Simulation summary

first transition state in the aqueous oxidation of the Si-H bond of Si(SiH3)2(OH)-H (a cluster model of silicon) by H2SO5, 3 further explicit waters, etchant at 1 mol/L, its parts already together, multistep oxidation; at this point: Si-O forms and 2 H transfers | ωB97M-V/SMD//B3LYP-D4 | Wiberg index of the scissile Si–H bond to the leaving group 0.95 | intrinsic atomic orbital (IAO) charge on the Si center 0.64 e | IAO partial charge of the leaving hydrogen atom -0.12 e
transition state in the aqueous oxidation of the Si-H bond of Si(GeH3)3-H (a cluster model of SiGe) by H2O2 with HCl, 3 further explicit waters, etchant at 1 mol/L, its parts already together, one-step oxidation; at this point: Si-O forms, H-O forms, Si-H breaks, O-O breaks and H transfer | ωB97M-V/SMD//B3LYP-D4 (remark: probably too high, as this functional overestimates saddles with a long O-O bond) | Wiberg index of the scissile Si–H bond to the leaving group 0.69 | intrinsic atomic orbital (IAO) charge on the Si center 0.18 e | IAO partial charge of the leaving hydrogen atom -0.02 e | Wiberg bond index of the forming Si–O bond 0.10